rev-vdW-DF2 gives the (110) surface of Sr2Ir in Fm-3m (7.6 Å film) a work function of 3.0 eV. HISS gives the (11-20) surface of NiAgCu2In2 in P3m1 (4.4 Å film) a work function of 4.2 eV. vdW-DF-C09 predicts that a slab model of the (10-10) surface of SnAgY (ca. 8 Å thick, outermost silver exchanged for gold) has a work function of 4.5 eV. PBEsol gives a slab model of the (101) surface of Bi2Ti (ca. 9 Å thick, outermost bismuth exchanged for arsenic) a work function of 4.2 eV. LDA predicts that Pt2BaAs2 (100) in I4/mmm (6.7 Å slab) has a work function of 3.8 eV. HSE06 gives Sr4Sb2N (100) in I4/mmm (12.6 Å slab) a work function of 3.6 eV. HSE06 gives a slab model of the (110) surface of ZrTe (ca. 10 Å thick, outermost tellurium exchanged for selenium) a work function of 3.6 eV. PBEsol predicts that Zn5Au2Ir (100) in I4/mmm (6.0 Å slab) (remark: doubtful: the cells may differ in a second way, such as a distortion that only some of them made, so their differences needn't come from the stated change) has a work function of 4.7 eV. LDA gives a slab model of the (001) surface of Ni2Mo (~8 Å slab cut parallel to {0001} of the hexagonal parent structure, with Pd occupying the outermost Ni sites) a work function of 5.4 eV. r2SCAN gives Pt5V4Ti (110) in P4/mmm (7.6 Å slab) a work function of 4.7 eV. vdW-DF gives Ir2TiScLa (100) in I-4m2 (4.3 Å slab) a work function of 2.3 eV. HSEsol+SOC gives IrV9 (110) in C2/m (7.9 Å slab) a work function of 4.3 eV. PBEsol gives ScO (11-20) in R-3m (13.1 Å slab) a work function of 2.7 eV. LDA predicts that a free-standing 2D crystal of PtTaS2Se2 in Cm (3L) (remark: doubtful) has a work function of 5.0 eV. PBEsol gives Ag3RhCa4 (10-10) in R-3m (7.3 Å slab) a work function of 2.9 eV. r2SCAN+SOC predicts that Ir (0001) in P6_3/mmc (15.5 Å slab) has a work function of 5.6 eV. In the lab, Ir (fcc, Fm-3m) shows a work function of 5.27 eV (298 K).